First-principles data

Crystal  Case  Functional  Remark  Result
amorphous HfO2 on an amorphous Al2O3 substrate  O atom (bonded to 1 Al at 1.95 Å and 3 Hf at 2.15 to 2.25 Å; 4.5 Å from the defect's centre; 1.2 Å into the amorphous HfO2 from the interface) at interstitial H (charge -1; 3.5 Å into the amorphous HfO2 from the interface) in a stack  PBEsol ΔSCF on HSE06 geometries  atoms' shifts narrowly missed their lab check; one small model of the interface; includes a wider rearrangement of the stack  change in the same atom's O 1s binding energy on introducing the defect -0.14 eV; initial-state contribution to the O 1s core-level shift relative to the same atom without the defect -0.19 eV; final-state term of ΔEB(O 1s) relative to the same atom in the defect-free model 0.05 eV
amorphous 5:1:3 indium-gallium-zinc oxide  O atom (neighbours Ga at 1.88 Å (which has 4 O), Zn at 2.06 Å (4 O), Zn at 2.12 Å (5 O), In at 2.25 Å (6 O)), defect-free, melt-quenched sample 6  r2SCAN ΔSCF  not checked against measurements; a learned potential made the glass  EB(O 1s) − ⟨EB(O 1s, defect-free film)⟩ 0.31 eV
amorphous Al2O3 on an amorphous In3GaZn2O8 substrate  O atom (bonded to 2 Al at 1.70 to 1.72 Å with an angle of 145°; 2.6 Å from the defect's centre; 1.8 Å into the amorphous Al2O3 from the interface) at an O vacancy (charge 0; 0.6 Å into the amorphous In3GaZn2O8 from the interface) in a stack  HSE06 ΔSCF  atoms' shifts narrowly missed their lab check; one small model of the interface  change in the same atom's O 1s binding energy on introducing the defect 0.05 eV
Cl/Ge(100)-(2×1) (1 ML, one Cl per dimer atom)  O atom (in O4Ru; bonded to Ru, and to 2 Ge of the surface) of reacted RuO4 (inserted into a surface bond), adsorption density 0.78 nm⁻²  r2SCAN ΔSCF on r2SCAN+rVV10 geometries  not checked against measurements; other products may be lower  EB(O 1s) − EB(O 1s, O bonded to Ru in RuO4 gas) -2.26 eV; ΔBE_initial(O 1s) vs. O bonded to Ru in RuO4(g) -0.17 eV; screening contribution to the O 1s binding energy shift with respect to O bound to Ru in gaseous RuO4 -2.09 eV
amorphous indium gallium oxide with an atomic In:Ga ratio of 1:1  O atom (neighbours Ga at 1.86 Å (which has 4 O), Ga at 1.95 Å (4 O), In at 2.06 Å (6 O); 2.61 Å from the defect) at an O vacancy holding two H (charge 0; as two H on metals; the missing O was bonded to 2 In and 1 Ga; nearest metals Ga at 1.7 Å, In at 2.2 Å, In at 2.2 Å, In at 3.6 Å and Ga at 3.7 Å)  r2SCAN ΔSCF  not checked against measurements; a learned potential made the glass  EB(O 1s) − ⟨EB(O 1s, defect-free film)⟩ -0.28 eV
amorphous Al2O3 on an amorphous InGaZnO4 substrate  O atom (bonded to 1 H at 0.97 Å, 1 Zn at 2.04 Å and 2 In at 2.27 to 2.36 Å; bonded to the added H; 7.0 Å into the amorphous InGaZnO4 from the interface) at an O vacancy with added 2 H (charge +4; 6.3 Å into the amorphous InGaZnO4 from the interface) in a stack  HSE06 ΔSCF  atoms' shifts narrowly missed their lab check; one small model of the interface; includes a wider rearrangement of the stack; an unsure alignment; the passivant doesn't stay bonded at the defect  change in the same atom's O 1s binding energy on introducing the defect 2.19 eV
OH-terminated α-cristobalite SiO2(101) bearing 4.9 single Si–OH groups per square nanometer  O atom (in C4H10AlO3; bonded to O and C) of the adsorbed product of the step O-AlEt2* + O3 → O-AlEt(OOOEt)* (earlier: AlEt3 monomer binds at O-H and loses Et as C2H6), adsorption density 0.61 nm⁻²  r2SCAN ΔSCF on r2SCAN+rVV10 geometries  not checked against measurements; the product may have lower forms  O 1s core-electron binding energy shift (ΔCEBE) relative to O bound to O in an isolated O3 molecule -3.00 eV; O 1s core-level shift in the initial-state approximation (referenced to O bonded to O in gas-phase O3) -1.42 eV; final-state part of ΔBE(O 1s) vs. O bonded to O in O3(g) -1.58 eV
hexagonal La2O3  complex formed by a Ge-on-La substitution and an Al-on-La substitution, charge -1, atom: O with 1 Al at 1.83 Å, 1 Ge at 1.98 Å and 2 La at 2.57 Å, 1.8 Å from the defect  HSE06 ΔSCF on r2SCAN geometries  such values missed their lab check  O 1s binding energy shift with respect to the corresponding site in the pristine bulk 0.70 eV; O 1s core-level binding energy shift relative to the average over O sites in the perfect crystal 0.83 eV